| formula | space group | case | method | net magnetization [Bohr magnetons per atom] |
|---|---|---|---|---|
| tetragonal IrIn₂O₆(001) | P4₂/mnm | d_slab = 9.8 Å | r2SCAN+D3(BJ) | 0.33 |